When the BCl₂ + Br channel of gas-phase BCl₂Br dissociation is calculated with B2GP-PLYP-D3(BJ)//ωB97X-D3(BJ) (remark: not checked against measurements), the bond cleavage energy at 0 K is 4.22 eV.
When m-ZrO₂ (space group P21/c) with substitutional Al at 3.12% of cation sites and F at 1.56% of anion sites (cell and ions relaxed to zero stress, single Zr₃₁AlO₆₃F SQS cell) is calculated with DFT-PBEsol (remark: not checked against measurements), the relative energy with respect to the ferroelectric Pca2_1 phase is -50.5 meV per formula unit.